First-principles data

Calculations on a Ga interstitial in Mo3Zn3N in Fd-3m with r2SCAN (remark: with one Zn atom pushed out of its site, with the framework broken) yield a binding energy (BE) of one additional Ga atom of -4.09 eV. Calculations on interstitial Ga in In2AsP in P-4m2 with r2SCAN+rVV10 (remark: sensitive to the k-mesh, may include the filling of a band) yield a binding energy (BE) of one additional Ga atom of -2.66 eV.